First-principles data

hybrid DFT (HSE06) predicts that a defect pair of a P atom occupying a Si lattice site and a Mg atom occupying a Si lattice site (P_Si–Mg_Si) in β-trisilicon tetranitride has a (1+/0) level relative to the valence band maximum of 0.10 eV, a (1+/0) level's depth below the conduction band minimum of 5.68 eV, a (0/1-) level relative to the valence band maximum of 0.90 eV, a (0/1-) level's depth below the conduction band minimum of 4.87 eV, a (1-/3-) level relative to the valence band maximum of 4.96 eV and a (1-/3-) level's depth below the conduction band minimum of 0.81 eV.

r2SCAN with HSE06 band edges gives H at an interstitial site (H_i) in AsCdPSi (Cc) a (1+/1-) level relative to the valence band maximum of 1.10 eV and a (1+/1-) level's depth below the conduction band minimum of 0.72 eV.

r2SCAN with HSE06 band edges predicts that a Eu atom occupying a Cd lattice site (Eu_Cd) in wurtz-stannite AgCd2GaS4 (in the growth that favours it most) has a formation energy for EF in the middle of the band gap of 0.94 eV.

hybrid DFT (HSE06) gives Ga on Ag's site in AgGaSiSe4 (I-4) (remark: further charges may be stable) a (2+/1+) level relative to the valence band maximum of 1.36 eV, a (2+/1+) level's depth below the conduction band minimum of 1.28 eV, a (1+/0) level relative to the valence band maximum of 1.42 eV and a (1+/0) level's depth below the conduction band minimum of 1.22 eV.